Simulation summary

Ra2SrPo3 (P-3m1)
functional: PET-MAD-S 1.6 (machine-learned potential)
Hill shear modulus: 18.87 GPa
polycrystalline Young's modulus (Hill): 46.95 GPa
single-crystal elastic constant C11: 54.41 GPa
single-crystal elastic constant C12: 16.41 GPa
single-crystal elastic constant C13: 21.73 GPa
single-crystal elastic constant C33: 46.87 GPa

PdIn2 (I4/mcm)
functional: MACE-MPA-0 (machine-learned potential)
Hill shear modulus: 25.15 GPa
polycrystalline Young's modulus (Hill): 67.11 GPa
single-crystal elastic constant C11: 104.5 GPa
single-crystal elastic constant C12: 62.39 GPa
single-crystal elastic constant C13: 44.84 GPa
single-crystal elastic constant C33: 97.25 GPa

YNpSb2 (P4/mmm, tetragonal)
functional: PET-OMat-S (machine-learned potential)
Hill shear modulus: 29.01 GPa
polycrystalline Young's modulus (Hill): 74.25 GPa
single-crystal elastic constant C11: 92.46 GPa
single-crystal elastic constant C12: 63.92 GPa
single-crystal elastic constant C13: 10.79 GPa
single-crystal elastic constant C33: 150.4 GPa

Rb2K2Mg4Bi3Sb (I4mm)
functional: r2SCAN
Hill shear modulus: 13.54 GPa
polycrystalline Young's modulus (Hill): 33.59 GPa
mixing energy relative to RbKMg2Bi2 and RbKMg2Sb2 in the P4mm structure: 1.253 meV per atom
ν_VRH: 0.240
vL (polycrystal): 3.001 km/s
transverse acoustic velocity vT in polycrystalline form: 1.754 km/s

In2CS (P-4m2, tetragonal)
functional: r2SCAN
Hill shear modulus: 38.79 GPa
polycrystalline Young's modulus (Hill): 101.3 GPa
single-crystal elastic constant C11: 162.4 GPa
single-crystal elastic constant C12: 30.15 GPa
single-crystal elastic constant C13: 67.30 GPa
single-crystal elastic constant C33: 128.9 GPa

W4Pt5Cu (P4/mmm)
functional: MACE-MPA-0 (machine-learned potential)
Hill shear modulus: 126.2 GPa
polycrystalline Young's modulus (Hill): 326.7 GPa
single-crystal elastic constant C11: 477.5 GPa
single-crystal elastic constant C12: 177.2 GPa
single-crystal elastic constant C13: 174.1 GPa
single-crystal elastic constant C33: 385.9 GPa

Pb3S2Se (P21/m)
functional: MACE-MPA-0 (machine-learned potential)
Hill shear modulus: 22.65 GPa
polycrystalline Young's modulus (Hill): 58.63 GPa
ν_VRH: 0.294
vL (polycrystal): 3.221 km/s
transverse acoustic velocity vT in polycrystalline form: 1.740 km/s
elastic-constant Debye temperature TD: 189.8 K

Ag2Ga2SO3 (C2)
functional: SevenNet-l3i5 (machine-learned potential)
Hill shear modulus: 18.03 GPa
polycrystalline Young's modulus (Hill): 50.15 GPa
highest phonon frequency at q = 0 for the cell used in the calculation: 663.3 cm^-1
ν_VRH: 0.390
vL (polycrystal): 4.187 km/s
transverse acoustic velocity vT in polycrystalline form: 1.776 km/s

AgAlTe2 (P-4m2)
functional: PBEsol
Hill shear modulus: 16.34 GPa
polycrystalline Young's modulus (Hill): 44.22 GPa
single-crystal elastic constant C11: 77.39 GPa
single-crystal elastic constant C12: 29.46 GPa
single-crystal elastic constant C13: 43.16 GPa
single-crystal elastic constant C33: 66.86 GPa

Hg6TeSSe4 (Cm, monoclinic)
functional: r2SCAN
Hill shear modulus: 13.26 GPa
polycrystalline Young's modulus (Hill): 36.46 GPa
mixing energy relative to Hg3SSe2 and Hg3TeSe2 in the Cmc21 structure: 4.912 meV per atom
ν_VRH: 0.375
vL (polycrystal): 2.929 km/s
transverse acoustic velocity vT in polycrystalline form: 1.309 km/s

Ca2RuCuZn6 (C2/m, monoclinic)
functional: PET-OMat-S (machine-learned potential)
Hill shear modulus: 14.70 GPa
polycrystalline Young's modulus (Hill): 40.58 GPa
highest phonon frequency at q = 0 for the cell used in the calculation: 303.0 cm^-1
ν_VRH: 0.380
vL (polycrystal): 3.842 km/s
transverse acoustic velocity vT in polycrystalline form: 1.689 km/s

CaMgAuIn (C2/m)
functional: PET-OMAD-S (machine-learned potential)
Hill shear modulus: 22.35 GPa
polycrystalline Young's modulus (Hill): 58.61 GPa
ν_VRH: 0.311
vL (polycrystal): 3.482 km/s
transverse acoustic velocity vT in polycrystalline form: 1.824 km/s
elastic-constant Debye temperature TD: 212.8 K

Mg3Al2SiO8 (Cm, monoclinic)
functional: MACE-MPA-0+D3(BJ) (machine-learned potential)
Hill shear modulus: 59.80 GPa
polycrystalline Young's modulus (Hill): 159.6 GPa
highest phonon frequency at q = 0 for the cell used in the calculation: 982.8 cm^-1
ν_VRH: 0.335
vL (polycrystal): 8.492 km/s
transverse acoustic velocity vT in polycrystalline form: 4.235 km/s

Sr4IrAu (P4/mmm, tetragonal)
functional: PET-OMat-S (machine-learned potential)
Hill shear modulus: 13.84 GPa
polycrystalline Young's modulus (Hill): 36.13 GPa
single-crystal elastic constant C11: 50.19 GPa
single-crystal elastic constant C12: 31.12 GPa
single-crystal elastic constant C13: 13.50 GPa
single-crystal elastic constant C33: 62.12 GPa

Ca2CuSb (I4/mmm, tetragonal)
functional: PBEsol
Hill shear modulus: 28.22 GPa
polycrystalline Young's modulus (Hill): 70.22 GPa
single-crystal elastic constant C11: 82.59 GPa
single-crystal elastic constant C12: 29.43 GPa
single-crystal elastic constant C13: 24.52 GPa
single-crystal elastic constant C33: 89.09 GPa

TaMn4Al3 (P4/mmm, tetragonal)
functional: MACE-MPA-0 (machine-learned potential)
Hill shear modulus: 73.13 GPa
polycrystalline Young's modulus (Hill): 186.3 GPa
single-crystal elastic constant C11: 189.8 GPa
single-crystal elastic constant C12: 130.8 GPa
single-crystal elastic constant C13: 97.64 GPa
single-crystal elastic constant C33: 203.1 GPa

Ca4PBr5 (C2/m)
functional: MACE-MPA-0 (machine-learned potential)
Hill shear modulus: 11.61 GPa
polycrystalline Young's modulus (Hill): 28.75 GPa
ν_VRH: 0.238
vL (polycrystal): 3.316 km/s
transverse acoustic velocity vT in polycrystalline form: 1.944 km/s
elastic-constant Debye temperature TD: 202.2 K

MgSi2O5 (Cmcm, orthorhombic)
functional: SevenNet-l3i5+D3(BJ) (machine-learned potential)
Hill shear modulus: 81.52 GPa
polycrystalline Young's modulus (Hill): 206.0 GPa
ν_VRH: 0.264
vL (polycrystal): 8.533 km/s
transverse acoustic velocity vT in polycrystalline form: 4.835 km/s
elastic-constant Debye temperature TD: 754.4 K

CdHg3S2Se2 (Amm2, orthorhombic)
functional: Stillinger-Weber (force field)
Hill shear modulus: 24.55 GPa
polycrystalline Young's modulus (Hill): 64.64 GPa
highest phonon frequency at q = 0 for the cell used in the calculation: 346.6 cm^-1
ν_VRH: 0.317
vL (polycrystal): 3.532 km/s
transverse acoustic velocity vT in polycrystalline form: 1.829 km/s

Ca3Pd4Sn2 (C2/m, monoclinic)
functional: SevenNet-l3i5 (machine-learned potential)
Hill shear modulus: 21.16 GPa
polycrystalline Young's modulus (Hill): 57.07 GPa
ν_VRH: 0.349
vL (polycrystal): 3.817 km/s
transverse acoustic velocity vT in polycrystalline form: 1.839 km/s
elastic-constant Debye temperature TD: 216.1 K

Ti3Nb3Ge2Si (P-62m, hexagonal)
functional: PET-OMAD-S (machine-learned potential)
Hill shear modulus: 78.95 GPa
polycrystalline Young's modulus (Hill): 202.1 GPa
single-crystal elastic constant C11: 269.4 GPa
single-crystal elastic constant C12: 94.18 GPa
single-crystal elastic constant C13: 114.5 GPa
single-crystal elastic constant C33: 201.4 GPa

Ca2ZrSnPN3 (Pm, monoclinic)
functional: MACE-MPA-0 (machine-learned potential)
Hill shear modulus: 52.82 GPa
polycrystalline Young's modulus (Hill): 133.1 GPa
highest phonon frequency at q = 0 for the cell used in the calculation: 570.5 cm^-1
mixing energy relative to Ca2ZrSnN4 and Ca2ZrSnP4 in the P2/m structure: 128.3 meV per atom
ν_VRH: 0.260
vL (polycrystal): 5.817 km/s

Ga2Al2PSbAs2 (Pm, monoclinic)
functional: PET-OMat-S (machine-learned potential)
Hill shear modulus: 37.88 GPa
polycrystalline Young's modulus (Hill): 94.20 GPa
highest phonon frequency at q = 0 for the cell used in the calculation: 393.7 cm^-1
mixing energy relative to Ga2Al2PAs3 and Ga2Al2PSb3 in the Pmm2 structure: 16.52 meV per atom
ν_VRH: 0.244
estimated Vickers hardness (empirical correlation): 5.719 GPa

La3MnGaS7 (P63, hexagonal)
functional: r2SCAN
remark: not the ground state
Hill shear modulus: 29.32 GPa
polycrystalline Young's modulus (Hill): 75.28 GPa
single-crystal elastic constant C11: 107.0 GPa
single-crystal elastic constant C12: 35.54 GPa
single-crystal elastic constant C13: 46.34 GPa
single-crystal elastic constant C33: 64.23 GPa